First-principles data

| formula | method | remark | result |
|---|---|---|---|
| tetragonal Cu₂ZnGeS₄(001) covered by tetragonal BaSe₃(001) | r2SCAN+rVV10 | - | ideal work of separation (W_sep) 0.411 J/m2; closest atomic contact across the interface 2.34 Å; interfacial dipole -0.0143 eV |
| hexagonal NbB₂(101̄1) covered by cubic Na(100) | r2SCAN+rVV10 | - | ideal work of separation (W_sep) 1.16 J/m2; closest atomic contact across the interface 2.58 Å; ΔΦ (Na relative to NbB₂) -1.76 eV |
| orthorhombic GeSe(100) covered by cubic Ir₂P(111) | r2SCAN+rVV10 | this method failed a lab check: work of separation | ideal work of separation (W_sep) 1.56 J/m2 |
| tetragonal TeO₂(100) covered by hexagonal Ni₃N(112̄1) | r2SCAN+rVV10 | this method failed a lab check: work of separation | ideal work of separation (W_sep) 1.20 J/m2 |
| cubic ZnS(110) covered by cubic Dy₂O₃(110) | r2SCAN+rVV10 | - | ideal work of separation (W_sep) 1.47 J/m2; closest atomic contact across the interface 1.94 Å; interfacial dipole -2.42 eV |
| cubic Si(111) covered by rhombohedral PdCoO₂(0001) | r2SCAN+rVV10 | this method failed a lab check: work of separation | ideal work of separation (W_sep) 4.42 J/m2 |
| cubic Ge(100) covered by orthorhombic SrSnO₃(101), lattice match 3 | r2SCAN+rVV10 | - | ideal work of separation (W_sep) 1.45 J/m2; closest atomic contact across the interface 1.84 Å; interfacial dipole -0.483 eV |
| cubic CaF₂(110) covered by orthorhombic RuAs₂(010) | r2SCAN+rVV10 | - | ideal work of separation (W_sep) 0.332 J/m2; closest atomic contact across the interface 2.96 Å; interfacial dipole 0.108 eV |
| cubic TiC(100) covered by trigonal SiTe₂(011̄1) | r2SCAN+rVV10 | - | ideal work of separation (W_sep) 1.03 J/m2; closest atomic contact across the interface 1.85 Å; ΔΦ (SiTe₂ relative to TiC) 0.106 eV |
| cubic MgSe₂(110) covered by orthorhombic Y₄C₅(010) | r2SCAN+rVV10 | this method failed a lab check: work of separation | ideal work of separation (W_sep) 3.06 J/m2 |
| orthorhombic ZrGe₂(021) covered by monoclinic Nb₂Se(100) | r2SCAN+rVV10 | - | ideal work of separation (W_sep) 1.52 J/m2; closest atomic contact across the interface 2.42 Å; ΔΦ (Nb₂Se relative to ZrGe₂) -0.710 eV |
| R-3m MgAl2Se4(0001) on Fd-3m Ge(100), fit 2 | r2SCAN+rVV10 | - | ideal work of separation (W_sep) 0.261 J/m2; closest atomic contact across the interface 3.27 Å; interfacial dipole -0.522 eV |
| rhombohedral ZnPtF₆(011̄2) covered by orthorhombic ZrSi₂(001) | r2SCAN+rVV10 | this method failed a lab check: work of separation | ideal work of separation (W_sep) 2.34 J/m2 |
| CdF₂(110) covered by Ir(001) | r2SCAN+rVV10 | this method failed a lab check: a work of adhesion's change between two substrates | separation work 1.29 J/m2; Wad (capped at 2γ_metal) 1.29 J/m2; contact angle θ 130 ° |
| P6/mmm CoSn(0001) on P-62m TaN(10-10) | r2SCAN+rVV10 | - | ideal work of separation (W_sep) 3.86 J/m2; closest atomic contact across the interface 1.90 Å; ΔΦ (CoSn relative to TaN) -0.0101 eV |
| P-6m2 LiPd(10-10) on Fm-3m InTe(100) | r2SCAN+rVV10 | - | ideal work of separation (W_sep) 1.86 J/m2; closest atomic contact across the interface 2.62 Å; ΔΦ (LiPd relative to InTe) 0.0595 eV |
| cubic GeTe(100) covered by orthorhombic ThS₂(100) | r2SCAN+rVV10 | - | ideal work of separation (W_sep) 0.411 J/m2; closest atomic contact across the interface 2.62 Å; interfacial dipole 0.933 eV |
| P4mm PbTiO3(210) on I-42m Cu2CdSiTe4(001) | r2SCAN+rVV10 | - | ideal work of separation (W_sep) 0.801 J/m2; closest atomic contact across the interface 1.87 Å; interfacial dipole -0.0869 eV |
| rhombohedral Ba₂NF(0001) covered by orthorhombic Mo₂C(101) | r2SCAN+rVV10 | this method failed a lab check: work of separation | ideal work of separation (W_sep) 1.22 J/m2 |
| Pm-3m LiTl(100) on Pnma NiSi(001) | r2SCAN+rVV10 | - | ideal work of separation (W_sep) 2.01 J/m2; closest atomic contact across the interface 2.52 Å; ΔΦ (LiTl relative to NiSi) -1.64 eV |
| monoclinic TaAs₂(101̄) covered by tetragonal Ta₂Si(112) | r2SCAN+rVV10 | - | ideal work of separation (W_sep) 2.71 J/m2; closest atomic contact across the interface 2.43 Å; ΔΦ (Ta₂Si relative to TaAs₂) -1.21 eV |
| monoclinic Ca₃V₂O₈(112̄) covered by cubic Ag(111) | r2SCAN+rVV10 | this method failed a lab check: work of separation | ideal work of separation (W_sep) 0.674 J/m2 |
| hexagonal Zr₂N₂S(0001) covered by trigonal Ge₂Sb₂Te₅(0001) | r2SCAN+rVV10 | - | ideal work of separation (W_sep) 0.339 J/m2; closest atomic contact across the interface 3.27 Å; interfacial dipole -0.101 eV |
| R-3m RbHoS2(0001) on Pnma BaCu2Se2(101) | r2SCAN+rVV10 | - | ideal work of separation (W_sep) 0.634 J/m2; closest atomic contact across the interface 3.14 Å; interfacial dipole -3.62 eV |